Formula  Symmetry  Method  Result
Ag₂CuGeTe₄  I4̄, #82  r²SCAN+rVV10  interband part of Im ε(ω) at a photon energy of 3 eV 6.3; interband part of Im ε(ω) at a photon energy of 5 eV 9.5
Ca2Zn5Al  Cmcm  r²SCAN  interband part of Im ε(ω) at a photon energy of 3 eV 8.3; interband part of Im ε(ω) at a photon energy of 5 eV 4.4
LaGeBi  Cmcm, #63  r²SCAN+rVV10  interband part of Im ε(ω) at a photon energy of 3 eV 15; interband part of Im ε(ω) at a photon energy of 5 eV 8.8
RuCuZn  P4/nmm, #129  r²SCAN  interband part of Im ε(ω) at a photon energy of 3 eV 23; interband part of Im ε(ω) at a photon energy of 5 eV 7.2
DyReB₄  Pbam, #55  r²SCAN  interband part of Im ε(ω) at a photon energy of 3 eV 13; interband part of Im ε(ω) at a photon energy of 5 eV 11
CuAu₂ZnGa  P2₁/m, #11  r²SCAN  interband part of Im ε(ω) at a photon energy of 0.5 eV 105; interband part of Im ε(ω) at a photon energy of 0.75 eV 73; interband part of Im ε(ω) at a photon energy of 1 eV 59; interband part of Im ε(ω) at a photon energy of 1.25 eV 39; interband part of Im ε(ω) at a photon energy of 1.5 eV 31; interband part of Im ε(ω) at a photon energy of 2 eV 20
VRu₂Rh  P4/mmm, #123  r²SCAN  interband part of Im ε(ω) at a photon energy of 0.5 eV 99; interband part of Im ε(ω) at a photon energy of 0.75 eV 69; interband part of Im ε(ω) at a photon energy of 1 eV 64; interband part of Im ε(ω) at a photon energy of 1.25 eV 58; interband part of Im ε(ω) at a photon energy of 1.5 eV 49; interband part of Im ε(ω) at a photon energy of 2 eV 52
CaCu₁₀Ag  Pmmm, #47  r²SCAN  interband part of Im ε(ω) at a photon energy of 3 eV 8.5; interband part of Im ε(ω) at a photon energy of 5 eV 3.8
RhZn₂  Pnma, #62  r²SCAN  interband part of Im ε(ω) at a photon energy of 3 eV 9.9; interband part of Im ε(ω) at a photon energy of 5 eV 9.5
C₈H₂₄Br₃N₄O₄Pd  C2, #5  r²SCAN+rVV10  interband part of Im ε(ω) at a photon energy of 3 eV 1.3; interband part of Im ε(ω) at a photon energy of 5 eV 1.0
Y4GaTe2S  P2/m  r²SCAN+rVV10  interband part of Im ε(ω) at a photon energy of 3 eV 6.6; interband part of Im ε(ω) at a photon energy of 5 eV 8.4
TaNiGe  P4/nmm, #129  r²SCAN  interband part of Im ε(ω) at a photon energy of 3 eV 17; interband part of Im ε(ω) at a photon energy of 5 eV 10
Pd5GaBi  P4/mmm  r²SCAN  interband part of Im ε(ω) at a photon energy of 3 eV 11; interband part of Im ε(ω) at a photon energy of 5 eV 5.8
YSc₂RhIn₃Ge₂  Amm2, #38  r²SCAN  interband part of Im ε(ω) at a photon energy of 0.5 eV 15; interband part of Im ε(ω) at a photon energy of 0.75 eV 8.3; interband part of Im ε(ω) at a photon energy of 1 eV 16; interband part of Im ε(ω) at a photon energy of 1.25 eV 20; interband part of Im ε(ω) at a photon energy of 1.5 eV 23; interband part of Im ε(ω) at a photon energy of 2 eV 20
Zn2Ga3  C2/m  r²SCAN  interband part of Im ε(ω) at a photon energy of 3 eV 7.2; interband part of Im ε(ω) at a photon energy of 5 eV 1.3
Mg₃PtGa₃  C2/m, #12  r²SCAN  interband part of Im ε(ω) at a photon energy of 3 eV 15; interband part of Im ε(ω) at a photon energy of 5 eV 4.7
BaC₈  Fddd, #70  r²SCAN  interband part of Im ε(ω) at a photon energy of 3 eV 1.3; interband part of Im ε(ω) at a photon energy of 5 eV 2.9
BaMgAgGa₂  Imm2, #44  r²SCAN  interband part of Im ε(ω) at a photon energy of 0.5 eV 33; interband part of Im ε(ω) at a photon energy of 0.75 eV 28; interband part of Im ε(ω) at a photon energy of 1 eV 29; interband part of Im ε(ω) at a photon energy of 1.25 eV 26; interband part of Im ε(ω) at a photon energy of 1.5 eV 20; interband part of Im ε(ω) at a photon energy of 2 eV 28
La₂Cu₂Au  C2/m, #12  r²SCAN  interband part of Im ε(ω) at a photon energy of 0.5 eV 88; interband part of Im ε(ω) at a photon energy of 0.75 eV 59; interband part of Im ε(ω) at a photon energy of 1 eV 47; interband part of Im ε(ω) at a photon energy of 1.25 eV 35; interband part of Im ε(ω) at a photon energy of 1.5 eV 21; interband part of Im ε(ω) at a photon energy of 2 eV 11
HfTa₂Pd₉  I4/mmm, #139  r²SCAN  interband part of Im ε(ω) at a photon energy of 3 eV 28; interband part of Im ε(ω) at a photon energy of 5 eV 10
La₂Ni₃CuSb₄  P4̄m2, #115  r²SCAN  interband part of Im ε(ω) at a photon energy of 3 eV 12; interband part of Im ε(ω) at a photon energy of 5 eV 8.5
Sc₅ZrN₆  C2/m, #12  r²SCAN  interband part of Im ε(ω) at a photon energy of 3 eV 6.4; interband part of Im ε(ω) at a photon energy of 5 eV 5.8
Zr₂Rh₂Al  Immm, #71  r²SCAN  interband part of Im ε(ω) at a photon energy of 3 eV 17; interband part of Im ε(ω) at a photon energy of 5 eV 10
Mg₃Pt₃Al  Cmmm, #65  r²SCAN  interband part of Im ε(ω) at a photon energy of 0.5 eV 71; interband part of Im ε(ω) at a photon energy of 0.75 eV 44; interband part of Im ε(ω) at a photon energy of 1 eV 26; interband part of Im ε(ω) at a photon energy of 1.25 eV 22; interband part of Im ε(ω) at a photon energy of 1.5 eV 16; interband part of Im ε(ω) at a photon energy of 2 eV 9.3
Y₂RuPt₃Si₄  P4̄m2, #115  r²SCAN  interband part of Im ε(ω) at a photon energy of 0.5 eV 35; interband part of Im ε(ω) at a photon energy of 0.75 eV 34; interband part of Im ε(ω) at a photon energy of 1 eV 29; interband part of Im ε(ω) at a photon energy of 1.25 eV 26; interband part of Im ε(ω) at a photon energy of 1.5 eV 17; interband part of Im ε(ω) at a photon energy of 2 eV 17
CaCuP₂  Fmm2, #42  r²SCAN  interband part of Im ε(ω) at a photon energy of 3 eV 7.6; interband part of Im ε(ω) at a photon energy of 5 eV 9.6
Ca₂AgZn₃Al₄  P4̄m2, #115  r²SCAN  interband part of Im ε(ω) at a photon energy of 0.5 eV 50; interband part of Im ε(ω) at a photon energy of 0.75 eV 29; interband part of Im ε(ω) at a photon energy of 1 eV 19; interband part of Im ε(ω) at a photon energy of 1.25 eV 13; interband part of Im ε(ω) at a photon energy of 1.5 eV 15; interband part of Im ε(ω) at a photon energy of 2 eV 17
Ti3NbPd  C2/m  r²SCAN  interband part of Im ε(ω) at a photon energy of 3 eV 17; interband part of Im ε(ω) at a photon energy of 5 eV 10
La₂RuPdN  P4/mmm, #123  r²SCAN  interband part of Im ε(ω) at a photon energy of 3 eV 9.0; interband part of Im ε(ω) at a photon energy of 5 eV 7.1
La3Ni2Ga3  P-62m  r²SCAN  interband part of Im ε(ω) at a photon energy of 3 eV 12; interband part of Im ε(ω) at a photon energy of 5 eV 7.2
CoNiZn₂  I4/mmm, #139  r²SCAN  interband part of Im ε(ω) at a photon energy of 3 eV 10; interband part of Im ε(ω) at a photon energy of 5 eV 7.5
La₃Ni₄P₄O₂  I4/mmm, #139  r²SCAN  interband part of Im ε(ω) at a photon energy of 0.5 eV 27; interband part of Im ε(ω) at a photon energy of 0.75 eV 21; interband part of Im ε(ω) at a photon energy of 1 eV 26; interband part of Im ε(ω) at a photon energy of 1.25 eV 16; interband part of Im ε(ω) at a photon energy of 1.5 eV 18; interband part of Im ε(ω) at a photon energy of 2 eV 5.5